Simulation summary

Crystal & Space group & Functional & Lowest zone-center optical phonon frequency [cm^-1] & Highest zone-centre vibrational wavenumber excluding the longitudinal-optical (LO) shift [cm^-1] \\
\hline
Zr3B4Se & P-6m2 & r²SCAN & 152 & 675 \\